At the PBE level, FeCdIn8 (C222) shows a D(E) averaged from about 0.2 eV below to about 0.2 eV above E_F of 0.557 states/eV per atom, an electron spin polarization in an energy window around E_F of -27.99 % and a largest on-site spin moment of 1.724 μ_B.
At the LDA level, Ru3Zr2N5 (R-3m) shows a D(E) averaged from about 0.2 eV below to about 0.2 eV above E_F of 0.386 states/eV per atom.
At the PBEsol level, Ti2SiGe (P-6m2) (-0.8% biaxial strain in the (0001) plane) (remark: doubtful) shows a D(E) averaged from about 0.2 eV below to about 0.2 eV above E_F of 0.527 states/eV per atom.
According to rSCAN, rhombohedral Mn3FeSi4 (R3, no. 146) has a D(E) averaged from about 0.2 eV below to about 0.2 eV above E_F of 0.365 states/eV per atom, an electron spin polarization in an energy window around E_F of -64.51 % and a largest on-site spin moment of 2.046 μ_B.
According to PBEsol, monoclinic Pt2PdNiSi4 (Pm, no. 6) (under biaxial strain of -1% in the (001) plane) has a D(E) averaged from about 0.2 eV below to about 0.2 eV above E_F of 0.271 states/eV per atom, a total energy per atom referenced to zero strain of 2.613 meV per atom and a direction-averaged in-plane stress σ_ip (positive for tension) of -2.905 GPa.
At the PBEsol level, hexagonal titanium arsenide (TiAs) (P63/mmc, no. 194) (under biaxial strain of +2% in the (0001) plane) shows a D(E) averaged from about 0.2 eV below to about 0.2 eV above E_F of 0.494 states/eV per atom.
At the optB88-vdW level, tetragonal Sr2NbTiO6 (P4/mmm, no. 123) shows a D(E) averaged from about 0.2 eV below to about 0.2 eV above E_F of 0.200 states/eV per atom.
According to WC, rhombohedral TaNbC2 (R-3m, no. 166) has a D(E) averaged from about 0.2 eV below to about 0.2 eV above E_F of 0.350 states/eV per atom and a ⟨v_F⟩ of 7.313 10⁵ m/s.
At the r2SCAN level, tetragonal CaBi2Pb (P4/mmm, no. 123) (under uniaxial strain of -0.5% in the [100] direction) shows a D(E) averaged from about 0.2 eV below to about 0.2 eV above E_F of 0.524 states/eV per atom, a ⟨v_F⟩ of 7.344 10⁵ m/s, a total energy per atom referenced to zero strain of 0.080 meV per atom and a uniaxial normal stress (compression negative) of -0.095 GPa.
According to PBEsol, trigonal Cd3Se2Te (P-3m1, no. 164) has a D(E) averaged from about 0.2 eV below to about 0.2 eV above E_F of 0.238 states/eV per atom, a polycrystalline shear modulus in the Voigt-Reuss-Hill approximation of 27.03 GPa, a Young's modulus E in the Hill approximation of 71.33 GPa, an elastic modulus C11 of 98.67 GPa, an elastic modulus C12 of 47.54 GPa and an elastic modulus C13 of 50.47 GPa.
According to rVV10, Pb2SnTiS6 (Pm) has a D(E) averaged from about 0.2 eV below to about 0.2 eV above E_F of 0.106 states/eV per atom and an energy relative to the Pmm2 phase of -3.73 meV per atom.
At the LDA (VWN) level, monoclinic Pt2NiCd (C2/m, no. 12) shows a D(E) averaged from about 0.2 eV below to about 0.2 eV above E_F of 0.950 states/eV per atom and a ⟨v_F⟩ of 3.430 10⁵ m/s.
At the r2SCAN level, trigonal ScTaP2 (P-3m1, no. 164) shows a D(E) averaged from about 0.2 eV below to about 0.2 eV above E_F of 0.307 states/eV per atom.
According to PW91, trigonal GaBAs2 (P3m1, no. 156) (remark: doubtful) has a D(E) averaged from about 0.2 eV below to about 0.2 eV above E_F of 0.043 states/eV per atom.
According to r2SCAN+D3(BJ), CdSiN2 (P-6m2) has a D(E) averaged from about 0.2 eV below to about 0.2 eV above E_F of 0.443 states/eV per atom and a ⟨v_F⟩ of 4.076 10⁵ m/s.
According to LDA, tetragonal TiNiSi2 (P4/mmm, no. 123) (under uniaxial strain of +2.4% in the [001] direction) has a D(E) averaged from about 0.2 eV below to about 0.2 eV above E_F of 0.491 states/eV per atom, a ⟨v_F⟩ of 4.183 10⁵ m/s, a total energy per atom referenced to zero strain of 4.605 meV per atom and a uniaxial normal stress (compression negative) of 5.060 GPa.
According to PW91, orthorhombic LaNbCoAu (Amm2, no. 38) (in the unit cell of LaZrCoAu) has a D(E) averaged from about 0.2 eV below to about 0.2 eV above E_F of 1.133 states/eV per atom and a ⟨v_F⟩ of 2.383 10⁵ m/s.
At the LDA level, 1T-titanium diselenide (P-3m1, no. 164) (+1% (0001) biaxial strain, out-of-plane dimension fixed) shows a D(E) averaged from about 0.2 eV below to about 0.2 eV above E_F of 0.322 states/eV per atom and a ⟨v_F⟩ of 4.038 10⁵ m/s.
According to PW91, perovskite NaWO3 (remark: doubtful) has a D(E) averaged from about 0.2 eV below to about 0.2 eV above E_F of 0.205 states/eV per atom.
According to LDA, trigonal chromium diselenide (CrSe2) (P-3m1, no. 164) (under biaxial strain of +3% in the (0001) plane) has a D(E) averaged from about 0.2 eV below to about 0.2 eV above E_F of 0.644 states/eV per atom, a ⟨v_F⟩ of 3.494 10⁵ m/s, an electron spin polarization in an energy window around E_F of 70.20 % and a largest on-site spin moment of 2.355 μ_B.
At the PBEsol level, orthorhombic Cu2NiSn (Amm2, no. 38) (under biaxial strain of -1% in the (001) plane) shows a D(E) averaged from about 0.2 eV below to about 0.2 eV above E_F of 0.438 states/eV per atom, a total energy per atom referenced to zero strain of 1.868 meV per atom and a direction-averaged in-plane stress σ_ip (positive for tension) of -2.172 GPa.
According to PBE, GePb5C2 (R3m) has a D(E) averaged from about 0.2 eV below to about 0.2 eV above E_F of 0.324 states/eV per atom.
At the PBEsol level, hcp technetium (P63/mmc, no. 194) (under uniaxial strain of +2.4% in the [1-100] direction) shows a D(E) averaged from about 0.2 eV below to about 0.2 eV above E_F of 1.025 states/eV per atom, a ⟨v_F⟩ of 4.927 10⁵ m/s and a uniaxial normal stress (compression negative) of 8.773 GPa.
According to PBEsol, GaAlNP (R3m) has a D(E) averaged from about 0.2 eV below to about 0.2 eV above E_F of 0.164 states/eV per atom and a ⟨v_F⟩ of 4.888 10⁵ m/s.